Simulation summary

Calculations on SrMgTl<sub>2</sub>Cl<sub>6</sub> (R-3) with DFT (PBEsol) yield an elastic Debye temperature of 154.8 K.
With DFT (PBEsol), we obtain for RbKZn2Sb2 (P-3m1) an elastic Debye temperature of 222.1 K.
Calculations on Sr<sub>2</sub>MgBN<sub>3</sub> (P4/mmm) with DFT (PBEsol) yield an elastic Debye temperature of 338.2 K.
Calculations on Zr<sub>2</sub>MoTiSi<sub>4</sub> (Pm) with DFT (PBEsol) yield an elastic Debye temperature of 534.0 K.
Calculations on W<sub>2</sub>Ru<sub>5</sub>Ir (Amm2) with DFT (PBEsol) yield an elastic Debye temperature of 488.6 K.
Calculations on TiCu<sub>2</sub> (P6/mmm) with DFT (LDA) yield an elastic Debye temperature of 425.3 K.
With DFT (PBEsol), we obtain for Ta<sub>2</sub>WV (P4/mmm) an elastic Debye temperature of 271.8 K.
With DFT (PBEsol), we obtain for NbPtCu2 (P4/mmm) an elastic Debye temperature of 197.0 K.
With PET-OMAD-S (machine-learned potential), we obtain for Ga<sub>2</sub>AlPAs<sub>2</sub> (Imm2) an elastic Debye temperature of 349.2 K.
With DFT (PBEsol), we obtain for SrCaAsCl (R3m) an elastic Debye temperature of 242.2 K.
With hybrid DFT (HSE06), we obtain for CaAgI<sub>5</sub>Br (P1) an elastic Debye temperature of 102.0 K.
With DFT (PBEsol), we obtain for Ir2InPb (P4/mmm) an elastic Debye temperature of 203.5 K.
Calculations on Ti<sub>3</sub>HfC<sub>3</sub>N (Amm2) with DFT (PBEsol) yield an elastic Debye temperature of 786.2 K.
With SevenNet-l3i5 (machine-learned potential), we obtain for LaNi2PN (Cmcm) an elastic Debye temperature of 382.5 K.
With DFT (PBEsol), we obtain for NaInTe<sub>2</sub> (P-3m1) an elastic Debye temperature of 177.4 K.
Calculations on MgGa<sub>2</sub>O<sub>4</sub> (Cmcm) with PBE0-1/3 yield an elastic Debye temperature of 646.7 K.